DFT results

crystal & space group & case & functional & remark & result \\
\hline
YSi & P21/m & - & PET-OMAD-S (machine-learned potential) & - & bulk modulus 88 GPa \\
Cu$_{6}$Tl$_{2}$SeS$_{3}$ & Cm & - & PET-OMat-S (machine-learned potential) & - & volume 18.8 Å³ per atom \\
LaNiO2 & P4/mmm & -2.4% biaxial strain in the (001) plane, other dimensions held & LDA & - & net magnetic moment 0.00 μB per atom \\
Ti2Sn3S7Se3 & P3m1 & - & LDA & doubtful: it includes the strain energy of another functional's geometry & formation energy -0.76 eV per atom \\
CdBaO$_{2}$ & R$\bar{3}$m & - & SevenNet-l3i5 (machine-learned potential) & without LO-TO splitting & highest zone-center phonon frequency 403 cm⁻¹ \\
SnHg$_{2}$GeP$_{4}$ & I$\bar{4}$ & - & r²SCAN & - & volume 23.9 Å³ per atom \\
BeMgGe$_{2}$P$_{4}$ & I$\bar{4}$ & -1.2% biaxial strain in the (001) plane & r²SCAN & without LO-TO splitting & highest zone-center phonon frequency 536 cm⁻¹ \\
ordered Mg$_{0.25}$Zn$_{0.75}$S & Amm2 & - & HSE06+BSE & - & refractive index at 589 nm with excitons 2.523 \\